Ba2CoF6 [P-1] was studied in r2SCAN+U, where its B0 equals 70 GPa. C26H30Co2N16O6 [P-1] was studied in r2SCAN+rVV10, where its B0 equals 18 GPa. Within r²SCAN, LaPdAgGe2 [I-4m2] is found to have a B0 of 102 GPa. Nb4AgGaC2 [P-6m2] was studied in r²SCAN, where its B0 equals 177 GPa. Within r²SCAN, SbO2F [Pnna] is found to have a B0 of 62 GPa. Pd5CuZn6 [Cmmm] was studied in r²SCAN, where its B0 equals 155 GPa. Within r²SCAN, WNiIr [Imm2] is found to have a B0 of 320 GPa. Within r²SCAN, Ta3W [R-3m] is found to have a B0 of 229 GPa. Within r²SCAN, Ti4InBiN2 [P-6m2] is found to have a B0 of 136 GPa. Within r²SCAN, Ti2CrCoPt2Al2 [P-4m2] is found to have a B0 of 188 GPa. Zr6RuSn2 [P-62m] was studied in r²SCAN, where its B0 equals 115 GPa. Y3Ni4Zn2 [Amm2] was studied in r²SCAN, where its B0 equals 98 GPa. Ca5Au4Bi [P4/mmm] was studied in r²SCAN, where its B0 equals 52 GPa. YZr2N3 [P-3m1] was studied in r²SCAN, where its B0 equals 231 GPa. Ba4GaSbO8 [Cmmm] was studied in r²SCAN, where its B0 equals 100 GPa. Within r²SCAN, BaCuScS3 [Cmcm] is found to have a B0 of 65 GPa. Within r²SCAN, ScMn6Al6 [Imm2] is found to have a B0 of 92 GPa. Within r2SCAN+rVV10, CsLa2CuSe4 [Cmcm] is found to have a B0 of 46 GPa. Within r2SCAN+rVV10, C6H8F5NS [P-1] is found to have a B0 of 14 GPa. Within r²SCAN, Sc4Mg3Al [P4/mmm] is found to have a B0 of 57 GPa. Within r2SCAN+rVV10, Li2InGaTe4 [I-4] is found to have a B0 of 30 GPa. Within r²SCAN, LaPt3Al2 [P6/mmm] is found to have a B0 of 159 GPa. V6IrPd [Pm-3] was studied in r²SCAN, where its B0 equals 234 GPa. YAg3Se3 [R-3] was studied in r²SCAN, where its B0 equals 46 GPa. Within r²SCAN, InAl2CrSe6 [C2/c] is found to have a B0 of 63 GPa. Pd5AuTe [P4/mmm] was studied in r²SCAN, where its B0 equals 149 GPa. Within r²SCAN, Sr4TiRuO8 [Cmmm] is found to have a B0 of 134 GPa. Within r²SCAN, CaMg9Zn2 [I4_1/amd] is found to have a B0 of 40 GPa. Within r2SCAN+rVV10, Na2Ir(OH)6 [P-1] is found to have a B0 of 37 GPa. SrPdSn2 [Cmcm] was studied in r²SCAN, where its B0 equals 55 GPa. Within r²SCAN, Zr4NiRu3 [Pmmm] is found to have a B0 of 176 GPa. Within r2SCAN+U, Ba2CrWO6 [I4/mmm] is found to have a B0 of 127 GPa.